Relaxed structures from a DFT study of Be on Al's site next to interstitial H in AlN (P63mc)

They can include metastable forms and reference structures, such as a clean host or a free molecule. Learned potentials proposed many of the starting structures, and made any amorphous part.

A periodic cell (Al79BeHN80, charge -2), relaxed in HSE06:
161
Lattice="-12.4285 0 0 6.2142 -5.3817 9.9579 -1.5536 13.4542 0" pbc="T T T"
Al -9.321 1.642 0.045
Al -10.864 4.458 0.003
Al -12.425 7.174 0.002
Al -9.323 7.173 0.007
Al -10.874 9.875 0.039
Al -7.788 9.89 0.007
Al -1.533 9.891 0.006
Al -6.242 12.559 0.005
Al -3.08 12.559 0.005
Al -12.283 12.615 0.09
Al -9.466 12.615 0.089
H -9.321 0.013 0.629
N -4.663 -0.901 1.906
N -1.551 -0.901 1.906
N -6.222 1.785 1.9
N -3.107 1.79 1.902
N 0.008 1.788 1.904
N -10.879 4.496 1.909
N -7.766 4.494 1.902
N -4.661 4.479 1.894
N -1.551 4.484 1.896
N -9.324 7.185 1.905
N -6.212 7.174 1.893
N -3.107 7.171 1.891
N 0.001 7.185 1.901
N -10.875 9.914 1.923
N -7.763 9.858 1.904
N -4.66 9.865 1.898
N -1.559 9.859 1.903
N -10.855 -0.941 1.992
N -7.788 -0.941 1.991
N -9.322 1.837 1.968
Al -10.848 0.855 2.504
Al -7.795 0.854 2.503
Al -4.67 0.89 2.487
Al -1.544 0.89 2.488
Al -9.322 3.603 2.505
Al -6.223 3.577 2.482
Al -3.104 3.584 2.482
Al 0.006 3.58 2.489
Al -10.878 6.291 2.491
Al -7.772 6.287 2.484
Al -4.661 6.275 2.477
Al -1.547 6.283 2.482
Al -9.348 9.008 2.485
Al -6.218 8.971 2.481
Al -3.103 8.97 2.48
Al 0.025 9.008 2.483
Be -10.876 11.667 2.545
Al -7.796 11.657 2.495
Al -4.661 11.664 2.484
Al -1.526 11.657 2.495
N -9.322 -1.8 4.368
N -6.2 -1.799 4.402
N -3.107 -1.794 4.386
N -0.016 -1.799 4.402
N -7.765 0.905 4.411
N -4.659 0.896 4.393
N -1.555 0.896 4.395
N 1.55 0.907 4.413
N -9.321 3.609 4.412
N -6.218 3.586 4.384
N -3.102 3.585 4.381
N -0.002 3.591 4.396
N -7.768 6.281 4.383
N -4.66 6.273 4.373
N -1.552 6.276 4.38
N 1.551 6.284 4.397
N -9.32 8.964 4.389
N -6.212 8.967 4.378
N -3.109 8.966 4.378
N -0.002 8.964 4.387
Al -7.787 -0.914 4.934
Al 1.572 -0.913 4.934
Al 1.553 9.89 4.944
Al -4.66 -0.903 4.983
Al -1.555 -0.904 4.984
Al -9.321 1.8 4.974
Al -6.216 1.791 4.981
Al -3.107 1.792 4.979
Al 0 1.792 4.983
Al -7.763 4.494 4.989
Al -4.661 4.477 4.963
Al -1.556 4.489 4.984
Al 1.551 4.492 4.988
Al -9.319 7.181 4.983
Al -6.213 7.176 4.968
Al -3.107 7.174 4.967
Al -0.004 7.182 4.982
Al -7.772 9.866 4.967
Al -4.66 9.865 4.969
Al -1.55 9.867 4.966
N -4.659 4.467 6.846
N -3.109 7.174 6.85
N -6.225 -3.585 6.856
N -3.106 -3.595 6.858
N 0.013 -3.585 6.855
N 3.107 -3.592 6.868
N -7.767 -0.895 6.867
N -4.653 -0.903 6.887
N -1.561 -0.903 6.888
N 1.553 -0.893 6.867
N -6.208 1.794 6.884
N -3.107 1.792 6.88
N -0.008 1.799 6.887
N 3.108 1.804 6.883
N -7.758 4.494 6.89
N -1.56 4.492 6.885
N 1.55 4.489 6.889
N -9.314 7.171 6.887
N -6.21 7.175 6.851
N -0.008 7.172 6.886
Al 3.107 -1.794 7.444
Al -4.66 6.264 7.448
Al -6.219 -1.797 7.458
Al -3.108 -1.821 7.497
Al 0.005 -1.796 7.457
Al -7.767 0.893 7.456
Al -4.658 0.889 7.474
Al -1.558 0.89 7.474
Al 1.554 0.896 7.455
Al -6.205 3.59 7.478
Al -3.114 3.589 7.478
Al -0.008 3.595 7.476
Al 3.113 3.598 7.472
Al -7.744 6.294 7.504
Al -1.577 6.292 7.503
Al 1.553 6.287 7.479
Al -6.226 8.97 7.452
Al -3.094 8.97 7.451
Al 0.002 8.973 7.463
Al 3.106 8.973 7.463
N -4.736 -4.45 9.304
N -1.479 -4.45 9.302
N -4.66 6.194 9.289
N 1.565 -4.481 9.365
N 4.648 -4.48 9.366
N -6.224 -1.785 9.365
N -3.108 -1.843 9.391
N 0.01 -1.784 9.364
N 3.107 -1.791 9.36
N -4.658 0.883 9.374
N -1.557 0.885 9.373
N 1.555 0.906 9.363
N 4.659 0.9 9.363
N -6.212 3.576 9.374
N -3.108 3.574 9.373
N -0.008 3.596 9.373
N 3.112 3.601 9.371
N -7.728 6.302 9.395
N -1.594 6.3 9.394
N 1.553 6.288 9.377
Al 0.009 -3.586 9.948
Al 1.555 -0.892 9.947
Al 4.659 -0.894 9.949
Al 3.111 1.804 9.948
Al -6.223 -3.586 9.95
Al 3.107 -3.589 9.954
Al -1.566 -0.925 9.957
Al -0.006 1.796 9.951
Al 1.552 4.494 9.957

A periodic cell (Al79BeHN80), relaxed in HSE06:
161
Lattice="-12.4285 0 0 6.2142 -5.3817 9.9579 -1.5536 13.4542 0" pbc="T T T"
Al -6.22 1.789 0.001
Al -3.101 1.788 0.002
Al -10.876 4.475 0.001
Al -7.777 4.476 0.001
Al -4.659 4.486 0.002
Al -1.545 4.473 0
Al -12.426 7.181 0
Al -9.33 7.185 0
Al -6.216 7.179 0.002
Al -3.098 7.185 0
Al -7.776 9.873 -0.001
Al -4.654 9.873 0
H -12.43 12.564 1.127
N -7.778 -0.902 1.898
N -4.66 -0.897 1.898
N -1.542 -0.902 1.899
N -9.331 1.785 1.9
N -6.218 1.789 1.903
N -3.102 1.789 1.903
N 0.01 1.785 1.902
N -10.876 4.483 1.902
N -7.77 4.483 1.901
N -4.659 4.483 1.903
N -1.55 4.482 1.901
N -9.324 7.177 1.901
N -6.214 7.176 1.902
N -3.104 7.176 1.901
N 0.002 7.181 1.901
N -10.877 9.878 1.897
N -7.769 9.868 1.901
N -4.659 9.868 1.902
N -1.55 9.878 1.898
N -10.875 -0.896 2.138
Al -7.773 0.893 2.49
Al -4.66 0.897 2.488
Al -1.548 0.893 2.491
Al -9.322 3.585 2.484
Al -6.215 3.585 2.484
Al -3.104 3.585 2.487
Al -0.001 3.585 2.487
Al -10.877 6.278 2.487
Al -7.769 6.279 2.485
Al -4.66 6.279 2.486
Al -1.55 6.278 2.485
Al -9.325 8.97 2.481
Al -6.214 8.971 2.486
Al -3.103 8.97 2.481
Al 0.001 8.975 2.49
Al -10.834 11.637 2.547
Al -1.594 11.637 2.549
Al -7.768 11.664 2.482
Al -4.66 11.664 2.482
Al -10.875 0.944 2.552
N -9.313 -1.799 4.431
N -6.215 -1.789 4.385
N -3.106 -1.789 4.385
N -0.009 -1.798 4.432
N -7.771 0.896 4.395
N -4.66 0.897 4.39
N -1.551 0.896 4.396
N 1.553 0.908 4.435
N -9.323 3.585 4.387
N -6.214 3.585 4.384
N -3.104 3.586 4.387
N -0.001 3.586 4.391
N -7.768 6.279 4.388
N -4.661 6.279 4.389
N -1.551 6.277 4.386
N 1.551 6.276 4.387
N -9.326 8.971 4.383
N -6.214 8.971 4.389
N -3.103 8.971 4.383
N 0 8.971 4.394
Al -7.76 -0.894 4.998
Al -4.661 -0.897 4.978
Al -1.562 -0.894 4.999
Al 1.554 -0.897 5.005
Al -9.315 1.8 5
Al -6.214 1.793 4.978
Al -3.107 1.794 4.98
Al -0.007 1.799 5
Al -7.768 4.481 4.968
Al -4.66 4.48 4.967
Al -1.554 4.485 4.979
Al 1.553 4.483 4.979
Al -9.325 7.177 4.968
Al -6.214 7.176 4.973
Al -3.103 7.177 4.968
Al 0 7.174 4.98
Al -7.772 9.87 4.968
Al -4.656 9.87 4.968
Al -1.554 9.858 4.997
Al 1.554 9.858 4.997
N -6.22 -3.584 6.865
N -3.1 -3.583 6.865
N 0.001 -3.592 6.892
N 3.107 -3.592 6.891
N -7.763 -0.896 6.894
N -4.66 -0.9 6.88
N -1.557 -0.895 6.896
N 1.554 -0.897 6.899
N -6.213 1.792 6.879
N -3.108 1.794 6.883
N -0.004 1.796 6.896
N 3.112 1.796 6.896
N -7.768 4.477 6.865
N -4.659 4.477 6.864
N -1.554 4.485 6.88
N 1.555 4.484 6.881
N -9.328 7.177 6.865
N -6.214 7.175 6.885
N -3.1 7.178 6.865
N 0 7.174 6.883
Al -7.786 6.267 7.439
Al -4.641 6.267 7.438
Al -6.214 8.991 7.439
Al -6.212 -1.798 7.476
Al -3.109 -1.798 7.476
Al -0.002 -1.796 7.478
Al 3.11 -1.796 7.478
Al -7.763 0.898 7.48
Al -4.661 0.895 7.47
Al -1.558 0.899 7.481
Al 1.554 0.9 7.479
Al -6.213 3.588 7.464
Al -3.109 3.589 7.47
Al -0.001 3.593 7.475
Al 3.11 3.591 7.476
Al -1.555 6.28 7.471
Al 1.555 6.28 7.471
Al -3.109 8.967 7.47
Al 0 8.966 7.479
Al 3.11 8.967 7.47
N -4.661 -4.565 9.329
N -7.7 6.318 9.329
N -4.727 6.318 9.328
Be -6.214 7.174 9.28
N -1.557 -4.486 9.367
N 1.554 -4.484 9.375
N 4.664 -4.487 9.368
N -6.206 -1.819 9.375
N -3.115 -1.818 9.375
N -0.002 -1.794 9.377
N 3.109 -1.797 9.376
N -4.662 0.892 9.371
N -1.561 0.898 9.379
N 1.557 0.904 9.377
N 4.666 0.893 9.377
N -6.214 3.589 9.363
N -3.123 3.605 9.372
N -0.001 3.595 9.375
N 3.124 3.606 9.376
N -1.571 6.286 9.372
N 1.571 6.286 9.372
Al -6.186 -3.637 9.947
Al -3.135 -3.637 9.947
Al -4.688 4.532 9.943
Al 4.69 4.533 9.945
Al -3.159 7.175 9.944
Al 3.159 7.174 9.945
Al 0 7.175 9.955

A periodic cell (Al79BeHN80, charge -1, net moment 1 μB), relaxed in HSE06:
161
Lattice="-12.4285 0 0 6.2142 -5.3817 9.9579 -1.5536 13.4542 0" pbc="T T T"
Al -9.321 1.759 0.01
Al -12.426 7.182 0.001
Al -9.324 7.183 0.004
Al -10.875 9.887 0.045
Al -7.775 9.873 0.003
Al -1.546 9.873 0.003
Al -12.388 12.553 0.04
Al -9.361 12.553 0.04
Al -6.224 12.558 0.001
Al -3.097 12.558 0.002
H -9.322 -0.077 0.93
N -10.839 -0.927 1.945
N -7.803 -0.927 1.945
N -4.666 -0.9 1.902
N -1.547 -0.9 1.902
N -9.321 1.817 1.926
N -6.221 1.788 1.899
N -3.106 1.791 1.897
N 0.007 1.79 1.901
N -10.876 4.494 1.901
N -7.768 4.493 1.898
N -4.661 4.481 1.894
N -1.55 4.486 1.895
N -9.323 7.19 1.902
N -6.212 7.176 1.895
N -3.107 7.174 1.893
N 0.002 7.189 1.9
N -10.875 9.923 1.927
N -7.763 9.864 1.899
N -4.66 9.866 1.897
N -1.557 9.864 1.899
Al -10.863 0.867 2.5
Al -7.779 0.867 2.5
Al -4.666 0.893 2.485
Al -1.548 0.893 2.486
Al -9.322 3.602 2.496
Al -6.22 3.583 2.483
Al -3.105 3.586 2.481
Al 0.004 3.585 2.487
Al -10.876 6.293 2.488
Al -7.772 6.289 2.484
Al -4.661 6.277 2.48
Al -1.547 6.285 2.482
Al -9.346 9.009 2.487
Al -6.217 8.973 2.484
Al -3.103 8.971 2.484
Al 0.024 9.008 2.485
Be -10.875 11.642 2.544
Al -7.796 11.658 2.49
Al -4.66 11.662 2.486
Al -1.525 11.658 2.489
N -9.321 -1.796 4.352
N -6.208 -1.795 4.393
N -3.107 -1.792 4.388
N -0.006 -1.795 4.393
N -7.766 0.903 4.399
N -4.66 0.899 4.389
N -1.554 0.898 4.389
N 1.552 0.904 4.4
N -9.321 3.598 4.397
N -6.216 3.588 4.383
N -3.105 3.588 4.382
N -0.001 3.59 4.39
N -7.768 6.28 4.385
N -4.66 6.277 4.379
N -1.552 6.278 4.383
N 1.553 6.282 4.39
N -9.318 8.969 4.391
N -6.212 8.97 4.384
N -3.108 8.969 4.383
N -0.003 8.968 4.39
Al -7.79 -0.912 4.94
Al 1.577 -0.912 4.94
Al 1.554 9.892 4.943
Al -4.663 -0.898 4.976
Al -1.551 -0.899 4.976
Al -9.321 1.796 4.976
Al -6.216 1.793 4.978
Al -3.107 1.795 4.976
Al 0.001 1.793 4.978
Al -7.765 4.49 4.98
Al -4.661 4.482 4.968
Al -1.554 4.487 4.977
Al 1.552 4.49 4.98
Al -9.321 7.182 4.976
Al -6.214 7.177 4.97
Al -3.106 7.176 4.969
Al -0.001 7.182 4.976
Al -7.77 9.868 4.972
Al -4.66 9.867 4.973
Al -1.551 9.867 4.971
N -6.214 -3.588 6.872
N -3.107 -3.59 6.872
N 0.001 -3.588 6.871
N 3.108 -3.589 6.867
N -7.767 -0.896 6.866
N -4.657 -0.897 6.88
N -1.556 -0.897 6.88
N 1.554 -0.897 6.866
N -6.211 1.797 6.88
N -3.107 1.796 6.878
N -0.003 1.797 6.88
N 3.108 1.799 6.879
N -7.763 4.488 6.881
N -4.66 4.479 6.86
N -1.557 4.487 6.879
N 1.553 4.487 6.881
N -9.318 7.173 6.88
N -6.213 7.175 6.864
N -3.107 7.175 6.863
N -0.003 7.174 6.879
Al 3.108 -1.794 7.448
Al -6.217 -1.793 7.458
Al -3.107 -1.801 7.472
Al 0.004 -1.794 7.457
Al -7.766 0.894 7.457
Al -4.66 0.897 7.469
Al -1.556 0.897 7.468
Al 1.554 0.894 7.456
Al -6.208 3.592 7.474
Al -3.113 3.592 7.474
Al -0.003 3.591 7.468
Al 3.11 3.592 7.467
Al -7.759 6.284 7.477
Al -4.66 6.273 7.453
Al -1.561 6.284 7.476
Al 1.553 6.283 7.47
Al -6.217 8.966 7.462
Al -3.104 8.966 7.462
Al 0.003 8.972 7.459
Al 3.105 8.972 7.459
N -4.68 -4.481 9.35
N -1.535 -4.481 9.349
N -4.66 6.251 9.323
N 1.556 -4.484 9.364
N 4.658 -4.484 9.364
N -6.215 -1.793 9.364
N -3.108 -1.808 9.373
N 0.001 -1.792 9.364
N 3.108 -1.793 9.36
N -4.659 0.895 9.369
N -1.557 0.897 9.369
N 1.553 0.899 9.362
N 4.663 0.899 9.363
N -6.209 3.591 9.372
N -3.111 3.59 9.372
N -0.002 3.591 9.367
N 3.109 3.593 9.367
N -7.755 6.285 9.375
N -1.567 6.285 9.375
N 1.553 6.283 9.37
Al 1.554 -0.897 9.948
Al 4.662 -0.896 9.95
Al 3.109 1.796 9.95
Al -6.214 -3.59 9.955
Al 0 -3.591 9.954
Al 3.107 -3.588 9.951
Al -4.659 -0.901 9.956
Al -1.557 -0.902 9.954
Al -0.002 1.795 9.952
Al 1.553 4.488 9.956
